DFT results

When Cs2 S1 Se4 Ta2 Te1 (space group P1, triclinic) is calculated with r2SCAN, the modulus of rigidity (Hill average) is 8.79 GPa, the aggregate Young's modulus Y (VRH) is 22.37 GPa, the Poisson's ratio (Hill) is 0.273, the longitudinal sound velocity v_l (polycrystalline) is 2.228 km/s, the polycrystalline transverse sound velocity is 1.246 km/s and the Θ_D (elastic) is 129.6 K.

When NbOIBr (space group P1) is calculated with SevenNet-l3i5+D3(BJ) (machine-learned potential), the modulus of rigidity (Hill average) is 14.41 GPa, the aggregate Young's modulus Y (VRH) is 37.31 GPa, the ω_max(Γ) of the simulation cell is 444.2 1/cm, the excess enthalpy over a mechanical mixture of C2 NbOBr2 and C2 NbOI2 is 7.090 meV per atom and the Poisson's ratio (Hill) is 0.294.

When ScPtNiCu (space group Pmmm) is calculated with SevenNet-0 (machine-learned potential), the modulus of rigidity (Hill average) is 34.07 GPa, the aggregate Young's modulus Y (VRH) is 94.55 GPa, the Poisson's ratio (Hill) is 0.388, the longitudinal sound velocity v_l (polycrystalline) is 4.208 km/s, the polycrystalline transverse sound velocity is 1.802 km/s and the Θ_D (elastic) is 249.6 K.

We ran GFN1-xTB (tight binding) on Al3 As5 Ga1 Tl1 (space group Imm2, orthorhombic) and found that its modulus of rigidity (Hill average) is 21.65 GPa, its aggregate Young's modulus Y (VRH) is 57.20 GPa, its Poisson's ratio (Hill) is 0.321, its longitudinal sound velocity v_l (polycrystalline) is 4.069 km/s, its polycrystalline transverse sound velocity is 2.091 km/s and its Θ_D (elastic) is 240.2 K.

We ran PET-OMat-S (machine-learned potential) on Fe1 In3 (space group P4_2/mnm, tetragonal) and found that its modulus of rigidity (Hill average) is 39.82 GPa, its aggregate Young's modulus Y (VRH) is 101.8 GPa, its second-order elastic constant C11 is 122.9 GPa, its second-order elastic constant C12 is 51.43 GPa, its second-order elastic constant C13 is 60.04 GPa and its second-order elastic constant C33 is 99.52 GPa.

We ran PBEsol on YZnSbO (space group P4/nmm) and found that its modulus of rigidity (Hill average) is 28.53 GPa, its aggregate Young's modulus Y (VRH) is 75.96 GPa, its second-order elastic constant C11 is 170.7 GPa, its second-order elastic constant C12 is 33.99 GPa and its second-order elastic constant C13 is 43.16 GPa.

We ran PET-OMat-S+D3(BJ) (machine-learned potential) on ordered Mg0.25Hg0.75S (space group I-42m, tetragonal) and found that its modulus of rigidity (Hill average) is 17.27 GPa, its aggregate Young's modulus Y (VRH) is 47.06 GPa, its second-order elastic constant C11 is 69.65 GPa, its second-order elastic constant C12 is 51.12 GPa, its second-order elastic constant C13 is 50.49 GPa and its second-order elastic constant C33 is 69.44 GPa.

When O6 Ti3 V1 (space group R3, rhombohedral) is calculated with PET-OMat-S (machine-learned potential), the modulus of rigidity (Hill average) is 68.42 GPa, the aggregate Young's modulus Y (VRH) is 182.9 GPa, the ω_max(Γ) of the simulation cell is 523.9 1/cm, the excess enthalpy over a mechanical mixture of R-3c V2O3 and R-3c Ti2O3 is -40.14 meV per atom, the Poisson's ratio (Hill) is 0.337 and the longitudinal sound velocity v_l (polycrystalline) is 7.857 km/s.

When Ti1 V1 W2 (space group F-43m, cubic) is calculated with PET-OMAD-S (machine-learned potential), the modulus of rigidity (Hill average) is 50.29 GPa, the aggregate Young's modulus Y (VRH) is 139.5 GPa, the second-order elastic constant C11 is 274.4 GPa, the second-order elastic constant C12 is 171.5 GPa, the second-order elastic constant C44 is 49.52 GPa and the Poisson's ratio (Hill) is 0.387.

We ran HSE06 on Al2 Se3 Te1 Tl2 (space group P3m1, trigonal) and found that its modulus of rigidity (Hill average) is 25.99 GPa, its aggregate Young's modulus Y (VRH) is 65.92 GPa, its second-order elastic constant C11 is 86.53 GPa, its second-order elastic constant C12 is 31.29 GPa, its second-order elastic constant C13 is 26.67 GPa and its second-order elastic constant C33 is 84.25 GPa.

We ran PBEsol on RbSnH (space group Ama2) and found that its modulus of rigidity (Hill average) is 7.85 GPa, its aggregate Young's modulus Y (VRH) is 19.95 GPa, its Poisson's ratio (Hill) is 0.271, its longitudinal sound velocity v_l (polycrystalline) is 2.545 km/s and its polycrystalline transverse sound velocity is 1.427 km/s.

When S2 Sn1 Te2 Ti1 (space group C2, monoclinic) is calculated with PBEsol, the modulus of rigidity (Hill average) is 4.01 GPa, the aggregate Young's modulus Y (VRH) is 10.36 GPa, the Poisson's ratio (Hill) is 0.294, the longitudinal sound velocity v_l (polycrystalline) is 1.826 km/s and the polycrystalline transverse sound velocity is 0.987 km/s.